Simulation summary

At the rev-vdW-DF2 level, an ordered monolayer of the aminosilane C15H36N2Si (O-H* + R-SiMe2(NMe2) → O-SiMe2R* + HNMe2, R = 11-aminoundecyl) on 4H-SiC(0001), with one OH on each top Si atom (packing density 3.05 molecules/nm², 1 per supercell) (remark: on the hexagonally stacked one of this polytype's two terraces) shows a count of tail torsion angles in the gauche state of 0 per cell, an average number of bonds anchoring the adsorbate to the surface of 1 per molecule and a molecule–substrate bond length d(Si–O) of 1.68 Å.

According to rev-vdW-DF2, an ordered monolayer of the amine C18H39N (R-NH2 → RNH2*, R = octadecyl) on bare tetragonal SrTiO3(001), SrO-ended (packing density 3.3 molecules/nm², 1 per supercell) has a count of tail torsion angles in the gauche state of 0 per cell, an average number of bonds anchoring the adsorbate to the surface of 2 per molecule and an average distance from the adsorbate's N to the surface Sr atoms it is bonded to of 2.99 Å.